Compound, Symmetry, System, Theory, Remark, Result
V_O near the a-Al2O3/1L-WSe2 interface, -, "5.5 Å deep in amorphous Al2O3 from interface 2, site coordinated to 3 Al, EF = 0 measured from the VBM of 1L WSe2, molecular O2 reference", r2SCAN+rVV10, one site in one model; not checked against measurements, formation energy of the +1 charge state 5.63 eV; formation energy of the 0 charge state 6.37 eV
"N,N'-dimethylacetamidinate transfer from adsorbed Al(N(CH3)2)(Me-amd) to the Al/Ru-terminated RuAl(110) surface leaving adsorbed Al(N(CH3)2)", -, "Me-amd: N,N'-dimethylacetamidinate", rev-vdW-DF2, this method missed its lab check, "intrinsic activation energy of the surface step, from the adsorbed reactant 0.60 eV"
surface reaction MoBr4* + H* → MoBr3* + HBr* on the Si-terminated Mo5Si3(110) surface, -, -, harmonic transition-state theory on RPBE//rev-vdW-DF2, "the path's real top is probably higher; only an estimate, as no saddle converged", "common logarithm of the rate constant of the forward reaction in s⁻¹ per site, at 200 °C and unit coverages -9.4; common logarithm of the rate constant of the forward reaction in s⁻¹ per site, at 300 °C and unit coverages -5.1; common logarithm of the rate constant of the forward reaction in s⁻¹ per site, at 400 °C and unit coverages -2.0; log10 of the backward rate constant in site⁻¹ s⁻¹ at 300 °C and unit coverages -7.4"
amorphous MgSiO3 network, -, "reaction Si-O + H2 → Si-H + H-O of one molecule with one Si-O bond, one site selected for a low-lying product, d(Si–O) = 1.62 Å, attacked Si with 4 O neighbors, leaving O with 1 Si and 2 Mg, ∠ at O = 91° and 170° from this bond", PBE0-D3(BJ) on r2SCAN+rVV10 geometries, the same calculation in r2SCAN+rVV10 missed its lab check on reaction energies; a learned potential made the glass; other bonds change too; the search is unsure in glasses with a metal, ΔEr with respect to the isolated gas molecule and the empty glass host (exothermic if < 0) 0.28 eV
the reaction SiCl2N(C(CH3)(NCH3))(CH3)* → Me-amd* + SiCl2* on Co/Si-terminated CoSi2(110), -, "Me-amd: N,N'-dimethylacetamidinate", harmonic transition-state theory on rev-vdW-DF2, this method missed its lab check on barriers, log10 kf(200 °C) in s⁻¹ 10.9; log10 kf(300 °C) in s⁻¹ 11.5; log10 kf(400 °C) in s⁻¹ 11.9; log10 of the backward rate constant in site⁻¹ s⁻¹ at 300 °C and unit coverages 9.3
Al3Os2, I4/mmm, "suspended (101)-oriented film, 0.36 nm in thickness,, atomic layers: 6, termination: Al on both faces, as-cut spacing to next Al layer: 0.59 Å, temperature: 300 K, transport direction: [1-1-1]", PBEsol + non-self-consistent spin-orbit coupling on rescaled r2SCAN geometries, not checked against measurements, width-normalised Sharvin conductance GSh/W 1.30 G₀/nm; ballistic electrical conductance divided by cross-section area 0.277 ×10¹⁵ S/m²; ballistic conductance per unit area relative to bulk 0.961; conductivity relative to bulk at the same constant relaxation time 0.587
the reaction ZrI4(g) + 2 Si2H6(g) → ZrSi2(s) + 2 SiI2(g) + 6 H2(g), -, -, r2SCAN+rVV10//rev-vdW-DF2, "this method missed its lab check, putting depositions too far uphill", "electronic reaction energy ΔEr 3.16 eV; free energy change of the reaction at 200 °C, 1 bar of each gas 0.19 eV; free energy change of the reaction at 300 °C, 1 bar of each gas -0.36 eV; free energy change of the reaction at 400 °C, 1 bar of each gas -0.92 eV"
4H-SiC, P63mc, "Si on C's site next to interstitial O, on the quasi-cubic site of C, net spin 1 μB at charge +3 and 0 μB at charge +2", HISS, one charge is never the lowest (negative U); such values missed their lab check, "E(q = +3, Req of q = +2) − E(q = +3, Req of q = +3) 0.55 eV; electron–phonon coupling strength (Huang–Rhys factor) in charge state +3, from the geometry of charge state +2 11; effective vibrational quantum ħΩ at charge +3 along the generalized coordinate Q between charge states +3 and +2 46 meV; E(q = +2, Req of q = +3) − E(q = +2, Req of q = +2) 0.60 eV; electron–phonon coupling strength (Huang–Rhys factor) in charge state +2, from the geometry of charge state +3 12; effective vibrational quantum ħΩ at charge +2 along the generalized coordinate Q between charge states +3 and +2 47 meV"
bare bixbyite In2O3(111), -, "etch step *InBr + HBr(g) → *InBr-Br + H (on 1 O), where Br is shared with In (HBr splitting its H-Br bond; once the site has reacted with 1 HBr), 1.78 nm² cell", HSE06-D3(BJ)//r2SCAN+rVV10, -, "calculated gap between the highest occupied and lowest unoccupied levels of the thin slab before reaction, including surface states 2.39 eV; slab valence band maximum (VBM) including surface states, relative to vacuum, before reaction -7.21 eV; slab LUMO energy vs. vacuum before the reaction step -4.82 eV"
a-InZnO (In:Zn = 1:5), -, "O atom (bonded to 3 Zn; to 4 Zn without the defect; 1.63 Å from the defect) at interstitial H (charge +1; as a hydroxyl; nearest metals Zn at 2.3 Å, Zn at 2.4 Å, Zn at 2.8 Å, Zn at 2.8 Å and Zn at 2.8 Å)", DFT-r2SCAN, such values missed their lab check; a learned potential made the glass, ¹⁷O quadrupole coupling C_Q (eQV_zz/h) 3.63 MHz; asymmetry parameter of the nuclear quadrupole interaction 0.69
zinc blende AsGa, F-43m, "defect pair of a missing arsenic atom and zinc incorporated on the gallium sublattice, q = +2", DFT-r2SCAN, "such values missed their lab check, which had only other elements; one k-point can split like atoms by about 0.3 eV", "initial-state chemical shift of the Ga 2p binding energy with respect to the defect-free host, averaged over 3 atoms located 3.7 Å from the center of the defect 1.09 eV; initial-state chemical shift of the Ga 2p binding energy with respect to the defect-free host, averaged over 3 atoms located 4.2 Å from the center of the defect 0.33 eV; initial-state chemical shift of the Ga 2p binding energy with respect to the defect-free host, averaged over 3 atoms located 4.9 Å from the center of the defect 0.25 eV"
"H elimination from the cod ligand, Cu(hfac)(cod)* → Cu(cyclo[CH2CH2CHCHCH2CHCHCH])(hfac)* + H*, on Al-terminated θ-CuAl2(001) at a C2H5 precoverage of 3.8 nm⁻²", -, "1.83 nm² cell, cod: 1,5-cyclooctadiene, hfac: hexafluoroacetylacetonate", r2SCAN+rVV10//rev-vdW-DF2, "the same calculation in rev-vdW-DF2 missed its lab check on clean surfaces' barriers; the layer rearranges into a higher form than its reference, and a lower one may exist; an adsorbed state may be short-lived; it may split as it lands; the surface itself rearranges", "intrinsic activation energy of the surface step, from the adsorbed reactant 1.80 eV"
amorphous In-Ga-Zn oxide (In:Ga:Zn = 1:1:4), -, "O atom (neighbours Zn at 1.93 Å (which has 4 O), Zn at 1.98 Å (4 O), Zn at 1.99 Å (4 O), In at 2.39 Å (5 O); 2.51 Å from the defect) at interstitial H (charge -1; as H on metal; nearest metals In at 1.8 Å, In at 2.1 Å, Zn at 2.2 Å, Zn at 2.4 Å and Zn at 3.2 Å)", LAK ΔSCF on r2SCAN geometries, "not checked against measurements; a learned potential made the glass; usually not the lowest form at this charge; without the cell's charged background, about 0.2 eV higher per unit of positive charge", oxygen 1s core-level binding energy minus its mean value in the film without defects -0.44 eV
otherwise clean Si0.5Ge0.5(001)-(2×1) strained to the Si lattice constant (−2.0%), -, "reaction SiCl3* → SiCl2* + Cl* (decomposition of an adsorbed fragment; the group's Cl moves to a surface Si atom that is two bonds from its site, and its Si atom bonds to a surface Ge atom that is two bonds from its site) at the two atoms of one dimer (Si-SiCl3 and Si-Cl), 2.36 nm² slab cell", HSE06-D3(BJ)//r2SCAN+rVV10, "not checked against measurements; a state with two lone dangling bonds may have a lower, spin-polarized form; one random arrangement of the alloy", energy of the products relative to the reactants 0.03 eV
β-N4Si3, P63/m, "technetium incorporated on the silicon sublattice, charge +1, spin 1, about Cs symmetry, nucleus: Si with 4 N at 1.72 to 1.75 Å, 3.09 Å from the atom with the most spin, mean of 2 alike", DFT-HSE06, -, net spin within the atom's Voronoi cell 0.011 electrons; Ns↑ − Ns↓ in the atom's PAW sphere 0.002 electrons; net p-electron spin within the atom's projector augmented-wave sphere 0.003 electrons; atomic d spin population ρd (PAW sphere) 0.004 electrons
clean Al(111), -, "band of the symmetric N-C stretch of CH3 bonded to N (one mode per cell) at the reacting site before the step SiMe3* → SiMe2* + Me* (earlier: SiMe3(NMe2) dissociates at its bond to NMe2), lateral cell size 1.1 nm²", r2SCAN+rVV10, not checked against measurements, out-of-plane IR intensity per cell 20 km/mol
"Ge(100)-(2×1) with 0.5 ML SH and 0.5 ML H (one of each on every dimer, SH all on one side of the row)", -, "band of the Ge-S stretch of S bonded to Ge and Hf (mixed with the Hf-S stretch of S bonded to Ge and Hf; one mode per cell) at the reacting site after the step S-H* + HfCl4 → S-HfCl3* + HCl, lateral cell size 1.3 nm²", DFT-PBEsol, the product may have lower forms, harmonic wavenumber 363 cm-1
the gas-phase ligand exchange Ni(CH2CHCH2)2 + GeH4 → NiH(CH2CHCH2) + GeH3CH2CHCH2, -, -, ωB97M-V//ωB97X-D3(BJ), -, "κ_Eckart (highest TS, 100 °C) 1; κ_Eckart (highest TS, 200 °C) 1; κ_Eckart (highest TS, 300 °C) 1; κ_Eckart (highest TS, 400 °C) 1"
gaseous Ni(CO)3(NH3), -, name: amminetricarbonylnickel, binary-encounter-Bethe (BEB) theory on G0W0 levels//ωB97X-D3(BJ), not checked against measurements, maximum total electron-impact ionization cross section 17.0 Å²; electron impact energy at maximum σ_ion 98 eV
bare TiC(100) surface, -, "ordered monolayer of the amine C12H27N (R-NH2 → RNH2*, R = dodecyl), 2-molecule cell, 4.29 molecules/nm²", BEEF-vdW on rev-vdW-DF2 geometries, this kind of calculation missed its lab check; such changes were mostly too negative, work function change upon coating -2.24 eV
wurtzite AlN, P63mc, "defect pair of calcium incorporated on the aluminum sublattice and calcium incorporated on the aluminum sublattice, charge 0, spin 1, about C1 symmetry, nucleus: Al with 4 N at 1.85 to 1.95 Å, 4.93 Å from the atom with the most spin", DD-PBE0 on HSE06 geometries, -, ²⁷Al quadrupolar coupling constant 9.93 MHz; net spin within the atom's Voronoi cell -0.001 electrons
"amorphous multicomponent oxide with In, Ga and Zn cations in a mole ratio of 4:1:1", -, "In atom (with a share of the trapped electrons; neighbours O at 2.12, 2.15 and 2.21 Å; nearest metal In at 2.99 Å; 1.71 Å from the defect) at an O vacancy with one H 4.0 Å away (charge -1; as H on metal; the missing O was bonded to 4 In; the metals nearest to the vacant site are In at 1.7 Å, In at 1.9 Å, In at 2.0 Å, Zn at 3.7 Å and Ga at 3.8 Å)", LAK on r2SCAN geometries, "such values missed their lab check, which had only other elements; a learned potential made the glass; metals trap two of the electrons, and in HSE06 such forms are almost never as stable as charge +1", QCC C_Q for In-115 -294 MHz; asymmetry parameter of the nuclear quadrupole interaction 0.57
"fluorinated w-ZnO(10-10), 11.9 F nm⁻²", -, "O atom (in C5HF6O2; bonded to C, and to Zn of the surface) of reacted hexafluoroacetylacetone (enol) (split into C5HF6O2 (on Zn) and H (on O)), surface coverage 0.75 nm⁻²", HSE06 ΔSCF on r2SCAN+rVV10 geometries, "its lab check passed, but had no case like this; the surface is metastable, as it has a lower form; other products may be lower", "O 1s binding energy (referenced to the vacuum level of the adsorbate-free surface, calibrated to one measured line) 538.35 eV; ΔBE(O 1s) vs. the substrate peak 1.10 eV"
amorphous In-Ga oxide (In:Ga = 3:1), -, "O atom (bonded to 3 In and 1 Ga; 3.00 Å from the defect) at an O vacancy with one H 2.6 Å away (charge -1; as H on metal; the missing O was bonded to 3 In; the metals nearest to the vacant site are In at 1.6 Å, In at 2.2 Å, In at 2.5 Å, In at 2.8 Å and Ga at 3.0 Å)", HSE06 on r2SCAN geometries, "such values missed their lab check; a learned potential made the glass; it may ionize in a larger cell; metals trap two of the electrons, and in HSE06 such forms are almost never as stable as charge +1", ¹⁷O quadrupole coupling C_Q (eQV_zz/h) 2.25 MHz
amorphous In-Ga-Zn oxide (In:Ga:Zn = 3:2:1), -, "O atom (bonded to 2 In and 2 Ga; 3.23 Å from the defect) at an O vacancy (charge 0; the missing O was bonded to 1 In, 2 Ga and 1 Zn; nearest metals Ga at 1.8 Å, In at 1.8 Å, Zn at 2.5 Å, Ga at 2.5 Å and Ga at 3.5 Å)", DFT-r2SCAN, such values missed their lab check; a learned potential made the glass, ¹⁷O quadrupole coupling C_Q (eQV_zz/h) 2.95 MHz; asymmetry parameter of the nuclear quadrupole interaction 0.26
hydroxylated (101) face of α-cristobalite SiO2 with 4.9 OH nm⁻² present as single silanols, -, "band of the O-H stretch of OH bonded to Si (the higher in wavenumber of 2 such; one mode per cell) at the reacting site after the step O-SiMe3* + Al2Me6 → O-Al2Me5* + SiMe4 (earlier: SiMe3(NMe2) binds at O-H and loses NMe2 as HNMe2), lateral cell size 1.6 nm²", DFT-PBEsol, the product may have lower forms, mean length of the bonds involved in the stretch 0.970 Å
amorphous In-Ga-Zn oxide (In:Ga:Zn = 10:1:1), -, "O atom (bonded to 3 In and 1 Zn; 2.66 Å from the defect) at interstitial H (charge -1; as a hydroxyl; nearest metals In at 2.4 Å, In at 2.7 Å, In at 2.8 Å, Ga at 2.9 Å and In at 3.4 Å)", LAK on r2SCAN geometries, "such values missed their lab check; a learned potential made the glass; the structure isn't a minimum in HSE06; it may ionize in a larger cell; metals trap two of the electrons, and in HSE06 such forms are almost never as stable as charge +1; includes a lasting rearrangement of the glass", ¹⁷O quadrupole coupling C_Q (eQV_zz/h) -2.06 MHz
"amorphous multicomponent oxide with In, Ga and Zn cations in a mole ratio of 3:1:1", -, "O atom (bonded to 2 In, 1 Ga and 1 Zn at 2.00 to 2.29 Å), melt-quench model no. 8, without defects", r2SCAN with semicore states, such values missed their lab check; a learned potential made the glass, ¹⁷O quadrupole coupling C_Q (eQV_zz/h) 2.61 MHz
a-SiOCN containing 11 at.% H (Si40O40N18C10H14 cell), -, "reaction Si-N + H2S → Si-SH + H-N of one molecule with one Si-N bond, average of 3 typical bonds", r2SCAN on r2SCAN+rVV10 geometries, the same calculation in r2SCAN+rVV10 missed its lab check on reaction energies; the glass is a bond-switching model; at some sites the attacked bond doesn't fully break, ΔEr with respect to the isolated gas molecule and the empty glass host (exothermic if < 0) 1.86 eV
the aqueous oxidation of the Si-Si bond of SiF3-SiF3 (a cluster model of silicon) by peracetic acid, -, "3 further explicit waters, etchant at 1 mol/L, multistep oxidation", ωB97M-V/C-PCM//B3LYP-D4, "this method missed its lab check; no saddle was found, so a constrained structure stands in for it", Gibbs free energy of TS4 (Si–O cleavage and H transfer) relative to the separated reactants at 25 °C 17.0 kJ/mol
Pd at a Σ = 13 (510)[001] symmetric tilt GB in face-centred cubic Cu, -, 0.98 nm² per solute atom, DFT-r2SCAN, not checked against measurements, "free surface segregation energy E_seg (bulk Cu substitutional reference, as-cleaved solute site, exothermic negative) -0.11 eV"
amorphous Ga2O3, -, "15 non-hydroxyl O atoms (those within 4 Å of the defect) at interstitial H (charge -1; as a hydroxyl; nearest metals Ga at 2.4 Å, Ga at 2.4 Å, Ga at 2.5 Å, Ga at 3.0 Å and Ga at 3.2 Å)", DFT-r2SCAN, "not checked against measurements; a learned potential made the glass; metals trap two of the electrons; without the cell's charged background, about 0.2 eV higher per unit of positive charge", "average O 1s XPS binding-energy shift (initial-state approximation, referenced to the same atoms without the defect) -0.03 eV"